Calculated properties

hybrid DFT (HSE06) run on Ir5Ta (C2/m) finished: D(E) averaged from about 0.2 eV below to about 0.2 eV above EF = 0.573 states/eV per atom
DFT-PBEsol run on Ba2CuOsO6 (I4/m), -4.5% biaxial strain in the (001) plane (remark: doubtful) finished: total energy per atom referenced to zero strain = 19.62 meV atom⁻¹
DFT-PBEsol run on NbSrAsO2 (P4/mmm) finished: D(E) averaged from about 0.2 eV below to about 0.2 eV above EF = 0.117 states/eV per atom
DD-PBE0 run on Cd3SbCl3 (Pm) finished: theoretical band gap = 1.9 eV
hybrid DFT (HSE06) run on AsSbSTe2 (Cm), on the lattice of InSbSTe2 finished: theoretical band gap = 0.0 eV
DFT (LDA) run on Ni3TaSi5 (Imm2) finished: D(E) averaged from about 0.2 eV below to about 0.2 eV above EF = 0.468 states/eV per atom
r²SCAN+rVV10 run on Ni2CoWMoSi4 (C2), C2 order with 0% unlike pairs finished: formation energy = -0.1 eV per atom
GW (G₀W₀@PBEsol) run on BiTaLi6O8 (Fmm2) finished: theoretical lowest direct bandgap = 4.289 eV
DFT (r2SCAN) run on SrCuBi (P-6m2) finished: bulk modulus B0 = 47 GPa
SevenNet-0 (machine-learned potential) run on CuScS2 (R-3m) finished: c44 = 2.36 GPa, Poisson's ratio from the Hill-averaged bulk and shear moduli = 0.398
hybrid DFT (HSE06) run on BiSnCu (I4mm) (remark: doubtful) finished: avg. Fermi velocity vF = 10.36 10⁵ m/s
PET-OMAD-S+D3(BJ) (machine-learned potential) run on In7P2As4Sb (R3m) finished: lowest zone-center optical phonon frequency (negative if imaginary) = 21.98 cm⁻¹
mTASK run on Cd4PbSe5 (Imm2) finished: direction-averaged hole mass mh (harmonic mean) = 1.760 m_0
vdW-DF3-opt2 run on Cu4La2P3 (I-4m2) finished: formation energy = -0.7 eV per atom
MACE-MPA-0 (machine-learned potential) run on stannite-type CuMn2InSe4 (I-42m), -0.5% uniaxial strain along [110] finished: mean atomic volume = 26 Å^3/atom
rev-vdW-DF2 run on AgNCO (P21/m), at 4.5 GPa (remark: doubtful) finished: CBM effective mass = 1.53 m_0